densified glassy SiO2, one CO molecule, at one cell's bottleneck, in a ring of 9 Si and 9 O atoms, centred 2.12 Å from the nearest atom of the undisturbed glass, closest contact C to O 2.38 Å / r²SCAN+rVV10 (remark: not checked against measurements; the glass is a bond-switching model) / barrier to permeation (highest point of the easiest path through the glass, relative to the free gas) 1.91 eV / barrier to diffusion (highest point of the easiest path through the glass, relative to the lowest site) 1.93 eV / zero-point correction to the barrier to permeation 0.07 eV